Simulation summary

[PBEsol in Quantum ESPRESSO on VASP's geometries] CuInP2S6-type monolayer CuInP2S6, relaxed from a polar start, dipole pointing up (remark: not checked against measurements; another form is lower than the polar one): out-of-plane 2D polarization (positive upward) = 3.660 pC/m